DFT results

alpha-vanadium pentoxide [Pmmn], Mg_{V} defect, dopant: Mg, 25%
functional: r2SCAN meta-GGA
remark: doubtful: the cells may differ in a second way, such as a distortion that only some of them made, so their differences needn't come from the stated change
net spin moment of the cell: 1 μB
largest spin moment on one atom: 0.384 μB

Hf2PtSi2 [P4/mbm], (100)-oriented surface, 6.3-Å-thick slab
functional: DFT (PBEsol)
surface energy: 2.11 J/m2

o-MAX TiMo2AlC2, Pb_{Mo} defect, on 1 of 16 sublattice sites
functional: DFT (PBEsol)
substitution energy: 5.36 eV

BaCaBiBr [R-3m], neutral Ca_{Bi} defect, supercell of 32 atoms
functional: r2SCAN meta-GGA
net spin moment of the cell: 1 μB
largest spin moment on one atom: 0.231 μB

NbPd2, (010)-oriented film, ≈10 Å thick, Pd → Ag substitution at the outermost Pd sites
functional: r2SCAN meta-GGA
work function: 4.28 eV

CaCuBi [P31m], neutral Bi_{Ca} defect, 27-atom cell, chemical potentials of the pure elements
functional: PET-OMat-S (machine-learned potential)
defect formation energy: 2.49 eV

HfTi5V2N4 [Pm], neutral N_{i} defect, supercell of 36 atoms
functional: BLYP
density of states within about 0.4 eV of the Fermi level: 0.587 states/eV per atom

HfFeCoGa [F-43m], Sn_{Ga} defect, on 1 of 8 sublattice sites
functional: HSE06 hybrid DFT
substitution energy: 1.35 eV

RbCaCO3F [P-6m2], (11-20)-oriented surface, 12.8-Å-thick slab
functional: r2SCAN+D3(BJ)-ATM
calculated smallest direct gap: 4.646 eV

Ti2Pt3Zn [C2/m], (100)-oriented surface, 12.3-Å-thick slab
functional: WC
density of states within about 0.2 eV of the Fermi level: 0.705 states/eV per atom
spin polarisation near the Fermi level: 8.52 %
largest spin moment on one atom: 0.376 μB

KLiMnCl6 [P312], (11-20) surface, 6.2 Å film
functional: r2SCAN+rVV10
net moment: 0.33 μB/atom

trinickel aluminide [Pmmn]
functional: SCAN+rVV10
calculated band gap: 0.00 eV
measured: Ni3Al (phase not stated): band gap = 0 eV (metallic, no gap)

GaAlBAs3 [Cm], neutral B_{i} defect, supercell of 36 atoms
functional: DD-r2SCANH
calculated gap between filled and empty levels: 0.000 eV

MgAgBi [F-43m]
functional: HSEsol
calculated band gap: 0.00 eV

Na3VF6 [P21/c], Zr substituting for V, 1 in 4
functional: DFT (PBEsol)
calculated widest gap near the Fermi level: 4.918 eV
calculated gap between filled and empty levels: 0.000 eV

BaZrN2 [P4/nmm], (100)-oriented surface, 4.1-Å-thick slab
functional: r2SCAN meta-GGA
surface energy: 0.89 J/m2